Computed values

Calculations on K2BaSnTe4 (I-42m) with r²SCAN+rVV10 yield a ρ_calc of 4.77 g/cm3, an energy relative to competing phases of 2 meV/atom and an atomisation energy per atom of 3.35 eV atom⁻¹. Experimentally, K2BaSnTe4 (cubic) has a density of 4.745 g/cm³ (single crystal, calculated from X-ray cell). Calculations on the (112) surface plane of Ho₂Ni₂Al (Immm, no. 71) with RPBE yield a non-dissociative N₂ adsorption energy with the RPBE functional of -0.61 eV. With the study of doping limits (r²SCAN, against HSE06's band edges), we obtain for CdAsP (I212121) an n-type doping limit below the CBM of -0.38 eV, a p-type pinning energy relative to the VBM of 0.01 eV and a doping limit (lesser of n-type and p-type) of -0.38 eV. With r2SCAN meta-GGA, we obtain for CrMn6Ge6 (P6/mmm) a calculated bandgap energy of 0.00 eV. With r2SCAN meta-GGA, we obtain for interstitial Al in TiGeSi (C2/c) (remark: with one Si atom pushed out of its site) an intercalation voltage for one added Al atom of -0.88 V and a ΔV_rel(Al_i) of 23.8 Å3. With G₀W₀@r²SCAN, we obtain for CaLu₂O₄ (Pnma, no. 62) a calculated difference between the direct and fundamental G0W0 band gaps without excitonic effects of 0.00 eV. With r2SCAN meta-GGA, we obtain for the (202̄3) surface plane of MgNi₂Sb (P6₃/mmc, no. 194) (non-spin-polarized) a surface energy γ of 1.30 J/m². Calculations on PbTi2SnO6 (P4mm) with G₀W₀@r²SCAN (with r²SCAN's spin-orbit coupling added) yield a calculated minimum direct band gap (G0W0+SOC) of 3.36 eV and a calculated difference between the direct and fundamental band gaps (G0W0+SOC) of 0.76 eV. With HSE06 with spin-orbit coupling where it matters, at 300 K, we obtain for Ag₂ZnGeTe₄ (I4̄, no. 82) a m*_DOS,h (HSE06) of 0.32 m0. Calculations on Sc4PtTe (P21/m) (elements: metals) with r2SCAN meta-GGA yield a lowest formation energy of an A_B + B_A antisite defect pair of 0.80 eV. Calculations on Sc4SeS5 (C2/m) with r2SCAN meta-GGA yield an electronic dielectric permittivity ε_el (r2SCAN meta-GGA) of 7.32. Calculations on the (110) surface plane of Rb₂SnO₂S (Cmcm, no. 63) with band alignment (HSE06, as a correction to r²SCAN+rVV10) (remark: about 0.6 eV less on a face of like energy) yield a lower of the electron and hole barrier heights from silicon calculated with HSE06 of -1.22 eV and a HSE06 valence band offset E_v(Si) − E_v(material) for the most stable surface of -1.22 eV. Calculations on In₂TeS₂ (I4₁md, no. 109) with r²SCAN+rVV10 yield a net magnetic moment μ of 0.00 Bohr magnetons per atom. Calculations on LaRu₂SiC (Cmcm, no. 63) (non-spin-polarized) with r2SCAN meta-GGA yield a ρ_calc of 7.88 g/cm3, an atomisation energy per atom of 6.37 eV atom⁻¹ and a density of states at the Fermi level of 0.524 per eV per atom. With r2SCAN meta-GGA, we obtain for YFe₂Si₂ (I4/mmm, no. 139) a shear elastic modulus of 73 GPa and a modulus of elasticity in tension of 183 GPa. With r2SCAN meta-GGA, we obtain for the (011̄2) surface plane of BiSc₃Te₂ (R3̄m, no. 166) a molecular H₂ adsorption energy (DFT, r2SCAN) of -0.24 eV.